{"formula": "Sn₂PbP₂Se₆", "sg": "No. 147", "xc": "MS2", "remark": "doubtful: it includes the strain energy of another functional's geometry", "formation energy [eV/atom]": -0.2}